Simulation summary

Compound & Symmetry & Functional & Average effective mass of holes [mₑ] \\
\hline
TlAg$_3$F$_6$ (thallium silver fluoride) & P2$_1$/c, no. 14 & r2SCAN+rVV10, averaged at 300 K & 9.56 \\
InBrCl$_2$ & C2/c, no. 15 & r2SCAN+rVV10, averaged at 300 K & 4.71 \\